1. Ti3 supported on 4H-SiC(0001) with one H bonded to every surface Si atom, lowest energy found, reactions with the surface allowed: PBEsol (remark: the same calculation in r2SCAN+rVV10 missed its lab check; it reacts with the surface, and a lower structure may well be missing) energy released per atom when isolated adatoms aggregate into the cluster (positive if exothermic) 2.05 eV
2. Ti_4 on β-Si3N4(10-10) (4.5 NH2 nm⁻² and 4.5 NH nm⁻²), lowest-energy isomer identified, without surface reaction: PBEsol (remark: the same calculation in r2SCAN+rVV10 missed its lab check; may include a change of the surface itself; rests on an intact structure that is metastable against reacting with the surface; the flat form isn't level) energy released per atom when isolated adatoms aggregate into the cluster (positive if exothermic) 1.89 eV, dissociation energy for loss of one atom as an isolated adatom 2.53 eV, formation energy per metal atom (reference: bulk metal) 2.11 eV, cohesive energy per atom of the adsorbed cluster, including its bonding to the surface, vs. free atoms (positive = bound) 3.72 eV, reaction energy for dissociation into adsorbed fragments of 2 and 2 atoms 2.38 eV
3. a 4-atom Zn cluster on bare θ-TaN(0001), ending in Ta, lowest form found, unreacted with the surface: RPBE (remark: the same calculation in r2SCAN+rVV10 missed its lab check; a larger cell may hold a lower, longer shape) energy released per atom when isolated adatoms aggregate into the cluster (positive if exothermic) -0.05 eV, dissociation energy for loss of one atom as an isolated adatom -0.07 eV, formation energy per metal atom (reference: bulk metal) -0.61 eV, cohesive energy per atom of the adsorbed cluster, including its bonding to the surface, vs. free atoms (positive = bound) 1.35 eV, reaction energy for dissociation into adsorbed fragments of 2 and 2 atoms 0.01 eV
4. Co_4/NH-TiN(111) (full NH layer on the next N sites), lowest-energy isomer identified, without surface reaction: r2SCAN+rVV10 (remark: this method missed its lab check; the intact adatom is only metastable; rests on an intact structure that is metastable against reacting with the surface; an idealized termination) energy released per atom when isolated adatoms aggregate into the cluster (positive if exothermic) 0.20 eV, dissociation energy for loss of one atom as an isolated adatom -0.23 eV